First-principles data

A (101) slab of TiAu2 [I4/mmm, No. 139] (t_film = 15.8 Å) was studied in r2SCAN+D3(BJ)-ATM, where its WF equals 4.89 eV.